Calculated properties

an isolated pair of neutral Ca and Fe atoms (lowest electronic state found, spin-unrestricted) was studied in scalar-relativistic LDA (remark: unlike r2SCAN's), where its 2M_S at R = 1.4 Å equals 0.00 and its 2M_S at R = 2.2 Å equals 2.

Within scalar-relativistic r2SCAN, the scandium–bromine neutral-atom pair in isolation (lowest state identified, spin-unrestricted SCF) is found to have a 2M_S at R = 0.6 Å of 0.00, a 2M_S at R = 0.7 Å of 0.00, a 2M_S at R = 0.8 Å of 0.00, a 2M_S at R = 0.9 Å of 0.00, a 2M_S at R = 1 Å of 4 and a 2M_S at R = 1.1 Å of 4.

an isolated pair of neutral Zr atoms (lowest electronic state found, spin-unrestricted) was studied in scalar-relativistic PBE0 (remark: unlike r2SCAN's), where its 2M_S at R = 0.3 Å equals 2, its 2M_S at R = 1.3 Å equals 2, its 2M_S at R = 1.4 Å equals 2, its 2M_S at R = 1.5 Å equals 2, its 2M_S at R = 1.6 Å equals 2 and its 2M_S at R = 1.8 Å equals 2.

Within scalar-relativistic r2SCAN, the ruthenium–cadmium neutral-atom pair in isolation (lowest state identified, spin-unrestricted SCF) is found to have a 2M_S at R = 2.6 Å of 4.

Within scalar-relativistic MP2, the boron–yttrium neutral-atom pair in isolation (lowest state identified, spin-unrestricted SCF) (remark: unlike r2SCAN's) is found to have a 2M_S at R = 0.35 Å of 0.00 and a 2M_S at R = 1.8 Å of 0.00.

the strontium–tungsten neutral-atom pair in isolation (lowest state identified, spin-unrestricted SCF) was studied in scalar-relativistic r2SCAN, where its 2M_S at R = 1.4 Å equals 2, its 2M_S at R = 2 Å equals 4, its 2M_S at R = 2.2 Å equals 4, its 2M_S at R = 2.6 Å equals 6 and its 2M_S at R = 2.8 Å equals 6.

Within scalar-relativistic r2SCAN, the nickel–yttrium neutral-atom pair in isolation (lowest state identified, spin-unrestricted SCF) is found to have a 2M_S at R = 0.25 Å of 1, a 2M_S at R = 0.3 Å of 1, a 2M_S at R = 0.35 Å of 1, a 2M_S at R = 0.4 Å of 1, a 2M_S at R = 0.45 Å of 1 and a 2M_S at R = 0.5 Å of 1.

the niobium–tin neutral-atom pair in isolation (lowest state identified, spin-unrestricted SCF) was studied in scalar-relativistic r2SCAN, where its 2M_S at R = 1.4 Å equals 3, its 2M_S at R = 1.5 Å equals 3, its 2M_S at R = 1.6 Å equals 3, its 2M_S at R = 1.8 Å equals 3 and its 2M_S at R = 2 Å equals 3.

the titanium–indium neutral-atom pair in isolation (lowest state identified, spin-unrestricted SCF) was studied in scalar-relativistic r2SCAN, where its 2M_S at R = 0.3 Å equals 1, its 2M_S at R = 0.35 Å equals 3, its 2M_S at R = 0.4 Å equals 3, its 2M_S at R = 0.45 Å equals 3, its 2M_S at R = 0.5 Å equals 3 and its 2M_S at R = 0.6 Å equals 3.

Within scalar-relativistic CCSD(T), the argon–rubidium neutral-atom pair in isolation (lowest state identified, spin-unrestricted SCF) (remark: unlike r2SCAN's) is found to have a 2M_S at R = 1.1 Å of 1.

Within scalar-relativistic r2SCAN, the silver–tantalum neutral-atom pair in isolation (lowest state identified, spin-unrestricted SCF) is found to have a 2M_S at R = 0.9 Å of 4, a 2M_S at R = 1 Å of 4, a 2M_S at R = 1.1 Å of 4, a 2M_S at R = 1.2 Å of 4, a 2M_S at R = 1.3 Å of 4 and a 2M_S at R = 1.4 Å of 4.

Within scalar-relativistic r2SCAN, an isolated pair of neutral B and Nb atoms (lowest electronic state found, spin-unrestricted) is found to have a 2M_S at R = 1.2 Å of 2, a 2M_S at R = 1.3 Å of 2, a 2M_S at R = 1.4 Å of 2, a 2M_S at R = 1.5 Å of 2 and a 2M_S at R = 1.6 Å of 2.

the phosphorus–chromium neutral-atom pair in isolation (lowest state identified, spin-unrestricted SCF) was studied in scalar-relativistic MP2 (remark: less sure, as one determinant describes the pair poorly; unlike r2SCAN's), where its 2M_S at R = 1.1 Å equals 5.

the boron–bromine neutral-atom pair in isolation (lowest state identified, spin-unrestricted SCF) was studied in scalar-relativistic CCSD(T) (remark: unlike r2SCAN's), where its 2M_S at R = 0.7 Å equals 0.00.

the potassium–yttrium neutral-atom pair in isolation (lowest state identified, spin-unrestricted SCF) was studied in scalar-relativistic r2SCAN, where its 2M_S at R = 0.6 Å equals 2, its 2M_S at R = 0.7 Å equals 2, its 2M_S at R = 0.8 Å equals 2, its 2M_S at R = 0.9 Å equals 2, its 2M_S at R = 1 Å equals 2 and its 2M_S at R = 1.1 Å equals 4.

an isolated pair of neutral Al and Co atoms (lowest electronic state found, spin-unrestricted) was studied in scalar-relativistic r2SCAN, where its 2M_S at R = 0.45 Å equals 0.00, its 2M_S at R = 0.5 Å equals 0.00, its 2M_S at R = 0.6 Å equals 2, its 2M_S at R = 0.7 Å equals 2, its 2M_S at R = 0.8 Å equals 2 and its 2M_S at R = 0.9 Å equals 2.